With r²SCAN, we obtain for CdBeSSe (Pmm2) a heat of formation of -0.85 eV per atom.
With GGA-PBEsol, we obtain for MgScAlO$_{4}$ (R3m) an electron band mass of 0.75 m_0.
Calculations on Ga$_{3}$AlN$_{2}$Sb$_{2}$ (Pmm2) with GGA-PBEsol yield a heat of formation of -0.07 eV per atom.
With GGA-PBE, we obtain for HfTiN$_{2}$ (P4/mmm) a heat of formation of -1.70 eV per atom.
With PET-OMat-S+D3(BJ) (machine-learned potential), we obtain for Sb$_{2}$STe$_{2}$ (R3m) a Hill shear modulus of 13.57 GPa, a VRH Young's modulus of 32.07 GPa, a C11 of 33.75 GPa, a C12 of -1.20 GPa, a C13 of 14.71 GPa and a C33 of 33.38 GPa.
Calculations on SnSi$_{3}$ (Cmcm) (in the GeSi$_{3}$ lattice) with DFT-LDA yield a calculated band gap of 0.00 eV.
With PBE+D3, we obtain for Al4PN3 (P-43m) a compression modulus of 150 GPa.
With rSCAN, we obtain for Si$_{3}$C$_{5}$ (P-43m) a calculated band gap of 1.71 eV.